Calculated properties

Formula, Space group, Case, Functional, Remark, Result
In-Ga-O in the amorphous phase (In:Ga at. ratio 2:1), -, "In atom (bonded to 6 O at 2.10 to 2.46 Å), pristine, quenched model 6", r2SCAN, "such values missed their lab check, which had only other elements; a learned potential made the glass", ¹¹⁵In NMR quadrupolar coupling parameter C_Q 245 MHz; EFG asymmetry parameter η 0.74
α-GaN, -, "arsenic on the nitrogen site neighboring boron on the gallium site (As(N)–B(Ga)), charge +1, Cs symmetry, local vibrational mode: the 7th highest of 7, in a phonon gap", r2SCAN, -, mode kinetic energy fraction on N at 1.58 Å from the defect B atom (higher value of 2 such neighbors) 0.27; fraction of the mode's kinetic energy localized on the defect's B atom 0.22; mode kinetic energy fraction on N at 1.58 Å from the defect B atom (lower value of 2 such neighbors) 0.13; squared amplitude of the normalised mass-weighted eigenvector on one N atom at a distance of 1.57 Å from the defect B 0.12; squared amplitude of the normalised mass-weighted eigenvector on one As atom at a distance of 2.18 Å from the defect B 0.02; angle of the mode eigenvector to the crystallographic c axis at the defect's boron atom 36 degrees
elementary step HCOOH* → HCOO* + H* on CO-covered Ru(10-15) with 8.9 preadsorbed CO per nm², -, surface cell area 1.35 nm², RPBE//rev-vdW-DF2, the search may have missed a lower arrangement of the layer, "reverse barrier height, Eb,rev, from products at infinite separation on the surface 1.05 eV; ΔEa,app (covered − clean), with gas-phase reference states 1.24 eV"
SiF2 on clean monoclinic ZrO2(-111), -, "undissociated, 0.75 molecules/nm²", r2SCAN+rVV10, "electrons probably enter the slab's conduction band, so it's sensitive to the cell and method; a bond of the surface opens", deformation energy of the surface 6.44 eV; adsorbate deformation energy 0.04 eV; interaction energy between the deformed adsorbate and the deformed surface -8.08 eV; nonlocal dispersion contribution to the adsorption energy -0.21 eV; ΔZPVE upon adsorption 0.12 eV; highest harmonic ν̃ of the adsorbate 1060 cm⁻¹
SiH3SiHSiH3 adsorbed on Si-terminated PtSi(011) (axes b < a < c) precovered with 15.8 Si per nm², -, 1.58 nm² cell, r2SCAN+rVV10//rev-vdW-DF2, the same calculation in rev-vdW-DF2 missed its lab check on clean surfaces; the surface itself rearranges; the layer rearranges into a lower form than its reference; the search may have missed a lower arrangement of the layer, "E_f (vs. SiH4(g), H2(g)) -1.05 eV; change in E_ads with respect to the pristine surface (positive = less strongly bound) 0.23 eV"
wurtzite AlN, P63mc, "hafnium on the aluminum site neighboring a nitrogen vacancy (Hf(Al)–V(N)), spin magnetic moments of 0 and 1 μB in charge states +2 and +1, respectively", HISS, the pair isn't bound at some charges, mass-weighted displacement ΔQ between charge states +2 and +1 1.56 amu^½ Å; largest single-atom relaxation between charge states +2 and +1 0.14 Å
amorphous InGaZnO4 (cooled at 3 K/ps), -, metal atom (of those within 4 Å) whose 1s level changes most at interstitial H (charge +1), LAK ΔSCF on r2SCAN geometries, "not checked against measurements; a learned potential made the glass; without the cell's charged background, about 0.2 eV higher per unit of positive charge; some sites include a lasting rearrangement of the glass", In 3d core-level shift (CLS) averaged over the 9 sites with 5 O as bonded neighbours and referenced to the mean In binding energy in the defect-free film 0.31 eV; In 3d core-level shift (CLS) averaged over the 9 sites with 6 O as bonded neighbours and referenced to the mean In binding energy in the defect-free film 0.11 eV
amorphous In-Ga-Zn-O (In:Ga:Zn = 1:1:2), -, "Ga atom (with a share of the trapped electrons; neighbours O at 1.88, 1.91 and 1.92 Å; nearest metal Zn at 2.58 Å; 1.63 Å from the defect) at an O vacancy with one H 2.2 Å away (charge -1; as H on metal; the missing O was bonded to 2 Ga and 1 Zn; the metals nearest to the vacant site are Ga at 1.6 Å, Zn at 1.7 Å, Ga at 2.7 Å, Zn at 3.1 Å and Zn at 3.2 Å)", r2SCAN, "such values missed their lab check; a learned potential made the glass; metals trap two of the electrons, and in HSE06 such forms are almost never as stable as charge +1; includes a lasting rearrangement of the glass", ⁷¹Ga C_Q -19.8 MHz; EFG asymmetry parameter η 0.53